Calculated properties

1. 4H-carborundum, interstitial iron (Fe(i)), lowest-energy configuration for each charge state: DD-r2SCAN (remark: not checked against measurements) relaxation volume (charge 0) 9.7 Å³, slope of the formation energy with tensile biaxial strain in the (001) plane (charge 0) -283 meV/%, slope of the formation energy with tensile strain under uniaxial stress along [100] (charge 0) -113 meV/%